{"formula": "scandium monogermanide (111) [Cmcm]/tin selenide (010) [Cmcm] stack", "xc": "r²SCAN+rVV10", "shortest interfacial contact distance [angstrom]": 2.80, "interface dipole potential [eV]": 0.288}
{"formula": "carbon(0001) [P63/mmc]/LiC(101) [Immm] stack", "xc": "r²SCAN+rVV10", "shortest interfacial contact distance [angstrom]": 2.90, "interface dipole potential [eV]": -0.260}
{"formula": "Fm-3m Cu(100) on P-3m1 CaCd2Sb2(0001), fit 3", "xc": "r²SCAN+rVV10", "shortest interfacial contact distance [angstrom]": 2.51, "interface dipole potential [eV]": 0.735}
{"formula": "gold(111) [Fm-3m]/Zn3Mo2O9(001) [P21/m] stack", "xc": "r²SCAN+rVV10", "shortest interfacial contact distance [angstrom]": 2.44, "interface dipole potential [eV]": 0.490}
{"formula": "palladium(111) [Fm-3m]/SrBi2O4(100) [C2/m] stack", "xc": "r²SCAN+rVV10", "shortest interfacial contact distance [angstrom]": 2.29, "interface dipole potential [eV]": 1.73}
{"formula": "silver(100) [Fm-3m]/cadmium selenide (100) [F-43m] stack", "xc": "r²SCAN+rVV10", "shortest interfacial contact distance [angstrom]": 2.74, "interface dipole potential [eV]": -0.110}
{"formula": "copper(110) [Fm-3m]/silver aluminum selenide (101) [I-42d] stack", "xc": "r²SCAN+rVV10", "shortest interfacial contact distance [angstrom]": 2.33, "interface dipole potential [eV]": -0.235}
{"formula": "NdGa2(10-11) [P6/mmm]/copper cadmium germanium sulfide (010) [Pmn21] stack", "xc": "r²SCAN+rVV10", "shortest interfacial contact distance [angstrom]": 2.35, "interface dipole potential [eV]": -0.832}